DFT results

WC gives NiAu<sub>2</sub> intermetallic [Cmcm, No. 63] (remark: doubtful: it includes the strain energy of another functional's geometry) an energy relative to the I4/mmm order of 29.01 meV/atom.